Simulation summary

With r2SCAN, we obtain for an O atom (bonded to 2 In and 2 Zn; 2.70 Å from the defect) at two interstitial H from a split H2 (charge 0; as one H on metal and a hydroxyl; the metals nearest to either H are Zn at 1.6 Å, Zn at 2.4 Å, In at 2.5 Å, Zn at 2.6 Å and In at 2.7 Å) in a-InZnO (In:Zn = 2:1) (remark: such values missed their lab check; a learned potential made the glass) a quadrupole coupling C_Q of ¹⁷O of 3.23 MHz and a field-gradient asymmetry η of 0.64.

Calculations on an O atom (bonded to 1 In and 2 Ga; 2.79 Å from the defect) at an O vacancy with one H 2.8 Å away (charge -1; as H on metal; the missing O was bonded to 2 In and 2 Ga; the metals nearest to the vacant site are In at 1.8 Å, Ga at 1.9 Å, In at 2.2 Å, Ga at 2.5 Å and Ga at 3.6 Å) in a-InGaO (In:Ga = 2:1) with LAK on r2SCAN geometries (remark: such values missed their lab check; a learned potential made the glass; metals trap two of the electrons, and in HSE06 such forms are almost never as stable as charge +1; includes a lasting rearrangement of the glass) yield a quadrupole coupling C_Q of ¹⁷O of 4.26 MHz.